| Compound | Space group | Method | Remark | Magnetization M [μB/atom] |
|---|---|---|---|---|
| Ag2ZnGeTe4 | I-4, no. 82 | r2SCAN+rVV10 | - | 0.0 |
| Dy2RhCu | Fm-3m, no. 225 | DFT (r2SCAN) | 4f moments left out | 0.0 |
| CuPdTe | Pnma, no. 62 | DFT (r2SCAN) | - | 0.0 |
| NiAs-type MgSe | - | r2SCAN+rVV10 | - | 0.0 |